Simulation summary

| crystal | case | theory | quadrupole coupling eQVzz/h of ⁶⁹Ga [MHz] | field-gradient asymmetry η | net spin on the atom (in its Voronoi cell) [electrons] | net s spin on the atom (in its PAW sphere) [electrons] | net p spin on the atom (in its PAW sphere) [electrons] | net d spin on the atom (in its PAW sphere) [electrons] |
|---|---|---|---|---|---|---|---|---|
| GaN (gallium mononitride) | nearest-neighbor B_Ga–N_i pair, charge +1, spin 1, about Cs symmetry, nucleus: Ga with 4 N at 1.96 to 2.03 Å, 3.37 Å from the atom with the most spin | DFT-HSE06 | -9.69 | 0.73 | 0.003 | -0.001 | -0.001 | 0.002 |